Formula & System & Method & Remark & Result \\
\hline
gaseous AlMe2Et⁻ & doublet, anion of: ethyldimethylaluminium & ωB97X-D3(BJ) & the ion is at best metastable & minimum center–ligand bond length r(Al–C) 2.016 Å; maximum centre-to-ligand Al–C distance 2.021 Å; C-Al-C bond angle 110 degrees \\
gaseous [Al(iPr)3]2 & - & PBE0-D3(BJ) & - & shortest Al–C bond distance between the central atom and a ligand 1.998 Å; upper end of the range of central Al to ligand C distances 2.252 Å; intrinsic atomic orbital (IAO) charge of the central Al atom 0.93 e; Bader charge of the central Al atom 2.31 e; internuclear distance between the central atoms 2.577 Å \\
gaseous AlMe3(OH2) & name: aquatrimethylaluminium & ωB97X-D3(BJ) & - & minimum center–ligand bond length r(Al–C) 1.964 Å; maximum centre-to-ligand Al–C distance 1.976 Å; aluminum–oxygen distance 2.069 Å; C-Al-C bond angle 118 degrees; min ∠C-Al-O 96 degrees; widest angle at aluminum between Al–C and Al–O bonds 102 degrees \\
gaseous AlMe2Cl(CO) & - & PBE0-D3(BJ) & - & shortest Al–C bond distance between the central atom and a ligand 1.951 Å; upper end of the range of central Al to ligand C distances 2.231 Å; d(Al-Cl), centre to ligand 2.146 Å; intrinsic atomic orbital (IAO) charge of the central Al atom 0.98 e; Bader charge of the central Al atom 2.35 e \\
gaseous AlMe2(iBu) & - & PBE0-D3(BJ) & - & shortest Al–C bond distance between the central atom and a ligand 1.959 Å; upper end of the range of central Al to ligand C distances 1.966 Å; intrinsic atomic orbital (IAO) charge of the central Al atom 1.15 e; Bader charge of the central Al atom 2.29 e \\
gaseous AlMe2(iPr) & name: isopropyldimethylaluminium & ωB97X-D3(BJ) & - & minimum center–ligand bond length r(Al–C) 1.957 Å; maximum centre-to-ligand Al–C distance 1.966 Å; C-Al-C bond angle (min.) 119 degrees; widest C–Al–C angle 122 degrees \\
gaseous AlMe2(CH2SiMe3)⁻ & doublet, anion of: dimethyl(trimethylsilylmethyl)aluminium & ωB97X-D3(BJ) & the ion is at best metastable & minimum center–ligand bond length r(Al–C) 2.015 Å; maximum centre-to-ligand Al–C distance 2.026 Å; C-Al-C bond angle (min.) 110 degrees; widest C–Al–C angle 113 degrees \\
gaseous AlMe2(CH2Ph) & - & PBE0-D3(BJ) & - & shortest Al–C bond distance between the central atom and a ligand 1.955 Å; upper end of the range of central Al to ligand C distances 1.977 Å; intrinsic atomic orbital (IAO) charge of the central Al atom 1.16 e; Bader charge of the central Al atom 2.29 e \\
gaseous AlMe2(nPr) & - & PBE0-D3(BJ) & - & shortest Al–C bond distance between the central atom and a ligand 1.958 Å; upper end of the range of central Al to ligand C distances 1.968 Å; intrinsic atomic orbital (IAO) charge of the central Al atom 1.15 e; Bader charge of the central Al atom 2.29 e \\
gaseous AlMe(CF3)⁺ & singlet, rearranged, cation of: methyl(trifluoromethyl)aluminium & ωB97X-D3(BJ) & - & distance between the closest pair of aluminum and carbon atoms 1.901 Å \\
gaseous AlMe3(OH2)⁺ & doublet, cation of: aquatrimethylaluminium & ωB97X-D3(BJ) & - & minimum center–ligand bond length r(Al–C) 1.928 Å; maximum centre-to-ligand Al–C distance 2.326 Å; aluminum–oxygen distance 1.931 Å; C-Al-C bond angle (min.) 100 degrees; widest C–Al–C angle 141 degrees; min ∠C-Al-O 99 degrees \\
gaseous AlMe2(iBu)⁻ & doublet, anion of: isobutyldimethylaluminium & ωB97X-D3(BJ) & the ion is at best metastable & minimum center–ligand bond length r(Al–C) 2.016 Å; maximum centre-to-ligand Al–C distance 2.028 Å; C-Al-C bond angle (min.) 110 degrees; widest C–Al–C angle 113 degrees \\
gaseous AlMe(vinyl) & name: methyl(vinyl)aluminium & ωB97X-D3(BJ) & - & minimum center–ligand bond length r(Al–C) 1.962 Å; maximum centre-to-ligand Al–C distance 1.971 Å; C-Al-C bond angle 116 degrees \\
gaseous AlMe2(dmp) & dmp: 3-dimethylaminopropyl & PBE0-D3(BJ) & - & shortest Al–C bond distance between the central atom and a ligand 1.981 Å; upper end of the range of central Al to ligand C distances 2.002 Å; d(Al-N), centre to ligand 2.091 Å; intrinsic atomic orbital (IAO) charge of the central Al atom 1.03 e; Bader charge of the central Al atom 2.34 e \\
gaseous Al(tBu)3⁺ & doublet, cation of: tris(tert-butyl)aluminium & ωB97X-D3(BJ) & - & minimum center–ligand bond length r(Al–C) 1.956 Å; maximum centre-to-ligand Al–C distance 2.245 Å; C-Al-C bond angle (min.) 110 degrees; widest C–Al–C angle 133 degrees \\
gaseous AlMe2(OtBu)⁺ & doublet, cation of: (tert-butoxo)dimethylaluminium & ωB97X-D3(BJ) & - & minimum center–ligand bond length r(Al–C) 1.930 Å; maximum centre-to-ligand Al–C distance 2.205 Å; aluminum–oxygen distance 1.617 Å; C-Al-C bond angle 106 degrees; min ∠C-Al-O 109 degrees; widest angle at aluminum between Al–C and Al–O bonds 145 degrees \\
gaseous Al(MeCp)Me2 & name: dimethyl(methylcyclopentadienyl)aluminium & ωB97X-D3(BJ) & - & minimum center–ligand bond length r(Al–C) 1.973 Å; maximum centre-to-ligand Al–C distance 2.354 Å; C-Al-C bond angle 110 degrees; smallest C-Al-MeCp angle 122 degrees; largest C-Al-MeCp angle 128 degrees \\
gaseous Al(EtCp)Me2⁻ & doublet, rearranged, anion of: (ethylcyclopentadienyl)dimethylaluminium & ωB97X-D3(BJ) & the ion is at best metastable & distance between the closest pair of aluminum and carbon atoms 1.994 Å \\
gaseous Al(MeCp)⁺ & doublet, cation of: (methylcyclopentadienyl)aluminium & ωB97X-D3(BJ) & - & minimum center–ligand bond length r(Al–C) 2.127 Å; maximum centre-to-ligand Al–C distance 2.156 Å \\
gaseous AlMe2(OH)⁺ & doublet, cation of: hydroxodimethylaluminium & ωB97X-D3(BJ) & - & minimum center–ligand bond length r(Al–C) 1.935 Å; maximum centre-to-ligand Al–C distance 2.203 Å; aluminum–oxygen distance 1.630 Å; C-Al-C bond angle 105 degrees; min ∠C-Al-O 106 degrees; widest angle at aluminum between Al–C and Al–O bonds 149 degrees \\